DFT (r2SCAN) gives an O atom (bonded to 2 In and 2 Zn; 3.48 Å from the defect) at interstitial H (charge -1; as a hydroxyl; nearest metals Ga at 2.5 Å, Zn at 2.6 Å, Zn at 2.7 Å, In at 2.7 Å and Zn at 2.8 Å) in amorphous InGaZnO4 (cooled at 270 K/ps) (remark: such values missed their lab check; a learned potential made the glass; it may ionize in a larger cell; metals trap two of the electrons, and in HSE06 such forms are almost never as stable as charge +1; includes a lasting rearrangement of the glass) a ¹⁷O QCC (C_Q) of 2.07 MHz and an EFG asymmetry parameter η of 0.86.